{"compound": "α-cristobalite SiO2(101) with 4.9 single silanols per nm²", "system": "reaction O-Fe(iPr-amd)* + NH3 → O-Fe(NH2)* + HiPr-amd (co-reactant's ligand exchange; following O-H* + Fe(iPr-amd)2 → O-Fe(iPr-amd)* + HiPr-amd; the grafted Fe is bonded to one O and one OH of the surface; iPr-amd = N,N'-diisopropylacetamidinato), 1.63 nm² cell", "method": "transition-state theory on ωB97M-V//r2SCAN+rVV10", "remark": "r2SCAN+rVV10 missed its lab check on barriers; the products lie above the transition state", "log10 k (s⁻¹) for barrier crossing from the adsorbed state, 400 °C": 5.9}